Within r²SCAN, CoV<sub>6</sub>Si (space group Pm-3) is found to have a magnetic moment of 0.00 μB/atom.
Within r2SCAN+rVV10, a (010) slab of NbThGe<sub>2</sub> (space group Pnma) is found to have a work function of 3.57 eV.
The (0001) surface of ZrRh36Sn23 (space group R3) was studied in r²SCAN, where its surface energy equals 1.23 J/m2.
A (311) slab of τ-AlNi<sub>20</sub>B<sub>14</sub> (without spin polarization) was studied in r²SCAN, where its surface energy equals 2.21 J/m2.
Within r²SCAN, a (221) slab of RuMn<sub>3</sub> (space group Cmcm) is found to have a work function of 4.41 eV.
Within r2SCAN+U+rVV10, V<sub>2</sub>In<sub>2</sub>O<sub>7</sub> (space group C2/m) is found to have a formation energy of -2.18 eV/atom.
HgAg<sub>2</sub>GeSe<sub>3</sub>S (space group Cm) was studied in r2SCAN+rVV10, where its density equals 6.30 g/cm³, its energy above competing phases equals 24 meV/atom and its cohesive energy equals 3.02 eV/atom.
Within PBEsol, a (151) slab of Mg<sub>2</sub>Sc<sub>2</sub>Y (space group Cmcm) is found to have a work function of 3.60 eV.
Within LDA against the same mixture relaxed again, C16 Zr2Ni (space group I4/mcm) (compare: mixture) is found to have an energy in LDA above the mixture of its competing phases of -37 meV per atom.
Ti<sub>2</sub>CBi (space group P6<sub>3</sub>/mmc) was studied in r²SCAN, where its bulk modulus equals 124 GPa.
A (111) slab of HgTeSe<sub>2</sub> (space group C2/m) was studied in r2SCAN+rVV10, where its surface energy equals 0.32 J/m2.
alpha-NaOH was studied in r²SCAN, where its magnetic moment equals 0.00 μB/atom.
B on C's site in CuSCN (space group P63mc) was studied in r2SCAN, against HSE06's band edges, where its defect's deepest level, from the nearer band edge equals 0.85 eV and its defect's acceptor level, above the valence-band top equals 0.85 eV.
A (001) slab of Zr<sub>2</sub>Sb (space group I4/mmm) was studied in r²SCAN, where its adsorption energy of F by r2SCAN equals -2.182 eV.
CdLaCsSe<sub>3</sub> (space group Cmcm) was studied in r2SCAN+rVV10, where its bulk modulus equals 24 GPa.
Within r2SCAN+rVV10, the (110) surface of MgCuIn (space group F-43m) is found to have a surface energy of 1.08 J/m2.